First-principles data

Sn3Si4C2Ge5 in R3m by LDA → DOS near E_F (about ±0.4 eV) 0.169 states/eV per atom
Ni2Si in Pnma, +1% uniaxial strain along [010] by SCAN+rVV10 → DOS near E_F (about ±0.4 eV) 0.398 states/eV per atom
Ca1 Co1 In1 in Pnma, at 1 GPa by r²SCAN → DOS near E_F (about ±0.4 eV) 0.962 states/eV per atom
Ge4 Pd1 Pt3 Zr4 in Pm by PBEsol (remark: doubtful: the average over energy may be far from the value at the Fermi level itself, and can even change the other way) → DOS near E_F (about ±0.4 eV) 0.293 states/eV per atom
Co2 Fe1 Ni9 in P4/mmm, at 4 GPa by r²SCAN → DOS near E_F (about ±0.4 eV) 0.947 states/eV per atom, spin polarization ratio near the Fermi energy -71.03 %, max. atomic spin moment m_s 3.169 μB, orbital contribution to the magnetic moment of the most magnetic element 0.052 μB
Hf3 Nb1 O8 in P-4m2 by rev-vdW-DF2 (remark: doubtful: the cell isn't fully relaxed) → DOS near E_F (about ±0.4 eV) 0.307 states/eV per atom
VCrPt2 in P4/mmm by PBEsol (remark: doubtful: the run may have ended in a false, metastable or unconverged electronic or spin state) → DOS near E_F (about ±0.4 eV) 1.049 states/eV per atom, max. atomic spin moment m_s 0.000 μB, spin polarization ratio near the Fermi energy 16.42 %
As2 Ta3 in P4/m, on the lattice of V3As2 by BEEF-vdW → DOS near E_F (about ±0.4 eV) 0.422 states/eV per atom
Ag3 Ba2 Sn3 Sr1 Y3 in Imm2, +1% biaxial strain in the (100) plane by r²SCAN → DOS near E_F (about ±0.4 eV) 0.525 states/eV per atom, energy relative to the unstrained structure 1.093 meV per atom, average in-plane stress (tensile positive) 0.639 GPa
Fe1 Ir1 Zr2 in P4/mmm, spins up-up-down by SCAN+rVV10 → DOS near E_F (about ±0.4 eV) 0.637 states/eV per atom, spin polarization ratio near the Fermi energy 7.73 %, max. atomic spin moment m_s 1.663 μB
Al1 As3 In5 Sb3 in Amm2 by HSE06 → DOS near E_F (about ±0.4 eV) 0.284 states/eV per atom
Ge2 Pt2 Ru5 Si2 in P3m1 by PBEsol → DOS near E_F (about ±0.4 eV) 0.793 states/eV per atom
P2 Pt10 Sn1 Ti1 in I4/mmm by N12-SX → DOS near E_F (about ±0.4 eV) 0.347 states/eV per atom
Ir5 Pd2 Rh1 Zr8 in Cm by PBEsol → DOS near E_F (about ±0.4 eV) 0.688 states/eV per atom
ordered Ga0.5Al0.5As0.125P0.125Sb0.75 in Cm, at 1.5 GPa by r²SCAN → DOS near E_F (about ±0.4 eV) 0.043 states/eV per atom
Ag3 Br1 Cl2 Te6 in P1, at 1.5 GPa by HSE06 (remark: doubtful: the average over energy may be far from the value at the Fermi level itself, and can even change the other way) → DOS near E_F (about ±0.4 eV) 0.190 states/eV per atom
Fe9 Hf2 Sc1 in R-3m, +4.5% biaxial strain in the (0001) plane, other dimensions held by r²SCAN → DOS near E_F (about ±0.4 eV) 0.536 states/eV per atom, spin polarization ratio near the Fermi energy -32.51 %, max. atomic spin moment m_s 2.612 μB
La1 Si4 Y3 in Pm, Amm2 order with 39% unlike pairs by MS0 → DOS near E_F (about ±0.4 eV) 0.559 states/eV per atom
In1 O2 Y1 in Pmmm by r²SCAN → DOS near E_F (about ±0.4 eV) 0.101 states/eV per atom
LuCo3CuC in P6/mmm, +0.8% uniaxial strain along [0001] by PBEsol → DOS near E_F (about ±0.4 eV) 0.996 states/eV per atom, energy relative to the unstrained structure 0.699 meV per atom, uniaxial stress (tension positive) 2.449 GPa
BaAg2IrF8 in P2/m, +4.5% biaxial strain in the (100) plane, other dimensions held by r²SCAN → DOS near E_F (about ±0.4 eV) 0.330 states/eV per atom, spin polarization ratio near the Fermi energy -74.77 %, max. atomic spin moment m_s 0.675 μB, energy relative to the unstrained structure 19.71 meV per atom, average in-plane stress (tensile positive) 4.453 GPa
MoPt3Se8 in C2/m by LDA → DOS near E_F (about ±0.4 eV) 0.404 states/eV per atom
ordered NbSn1.5Ge0.5 in Fdd2, -1.2% uniaxial strain along [001] by HSE06 → DOS near E_F (about ±0.4 eV) 0.404 states/eV per atom
Hf2 Rh3 Ru1 Zr2 in Pm, Amm2 order with 40% unlike pairs by r²SCAN → DOS near E_F (about ±0.4 eV) 0.426 states/eV per atom
AgPSe in Pnma, -0.8% biaxial strain in the (001) plane by r²SCAN → DOS near E_F (about ±0.4 eV) 0.111 states/eV per atom, energy relative to the unstrained structure 0.654 meV per atom, average in-plane stress (tensile positive) -0.559 GPa
Ga2 N3 P3 Sb4 in P3m1, on the lattice of Ga2Al4N3P3 by GAM → DOS near E_F (about ±0.4 eV) 0.286 states/eV per atom
Re3 S5 Te3 Zr1 in P3m1 by rev-vdW-DF2 → DOS near E_F (about ±0.4 eV) 0.818 states/eV per atom
Zr3Ni4Ge4 in Immm, +3% shear strain between [100] and [010] by AM05 → DOS near E_F (about ±0.4 eV) 0.446 states/eV per atom
Co2 Ni1 Ti3 in C2/c, -1.5% uniaxial strain along [001] by vdW-DF → DOS near E_F (about ±0.4 eV) 0.735 states/eV per atom
Co1 Mo4 Ni3 Si4 in Pm, on the lattice of Ti4CoNi3Si4 by PBEsol → DOS near E_F (about ±0.4 eV) 0.778 states/eV per atom
Au8AgPb2 in C2/m by r²SCAN → DOS near E_F (about ±0.4 eV) 0.305 states/eV per atom
Al9 N2 Y3 in P-3m1, on the lattice of Al9In3N2 by r²SCAN+D3(BJ) → DOS near E_F (about ±0.4 eV) 0.406 states/eV per atom